- AlVO4 in R-3: r²SCAN+rVV10 formation energy -2.8 eV per atom
- CsLiSiTe₃ in C222₁: r²SCAN+rVV10 formation energy -0.7 eV per atom